Simulation summary

DFT-r2SCAN gives LaLuSe3 (Pnma, orthorhombic) a hole effective mass mh* harmonically averaged over directions of 0.421 m_0.

TPSS predicts that KTl2NbSe4 (I-42m) has a volume per atom of 32.1 Å^3/atom.

DFT-HSE06 gives Cu2HgZrSe2Te2 (Fmm2, orthorhombic) a calculated band-gap energy of 0.98 eV.

DFT-r2SCAN gives NaGaSe2 (I-42d, tetragonal) a lowest ω_opt(Γ) (< 0 if imaginary) of 57.69 1/cm, an ε∞ (isotropic average) of 4.976 and a mean long-wavelength refractive index of 2.231.

r2SCAN+D3(BJ)-ATM+SOC predicts that In4Al3P7 (R3m, rhombohedral) has a calculated band-gap energy of 1.56 eV.

WC gives WC-type tantalum carbide (P-6m2, hexagonal) (+3.38% shear strain between [11-20] and [1-100]) a density of states within about 0.2 eV of the Fermi energy of 0.828 states/eV per atom and an average Fermi velocity of 3.677 10⁵ m/s.

PET-OMat-S (machine-learned potential) gives RbAu3Si (R3m, rhombohedral) (+0.5% biaxial strain in the (11-20) plane) a volume per atom of 24.2 Å^3/atom.

DFT-r2SCAN gives Hg5SSeTe3 (R3m) (+2% uniaxial strain along [0001], other dimensions held) a calculated band-gap energy of 0.00 eV.

HSE06+D3(BJ) gives Hf2SnS2Se4 (P3m1, trigonal) (-1.5% biaxial strain in the (0001) plane) a calculated smallest direct gap of 1.850 eV, a strain-induced change in total energy of 5.607 meV per atom and a mean in-plane normal stress in the tension-positive convention of -2.597 GPa.

DFT-PBEsol predicts that AlIn2B2As5 (Cm) has a bulk modulus B of 80 GPa.

r2SCAN+SOC predicts that Tl4SbPBi2 (I-4, tetragonal) (remark: doubtful: it includes the strain energy of another functional's geometry) has an enthalpy of formation of 0.13 eV per atom.

DFT-PBEsol gives Al5PAs4 (Imm2, orthorhombic) (remark: without LO-TO splitting) a maximum zone-center phonon frequency (no LO-TO splitting) of 420 1/cm.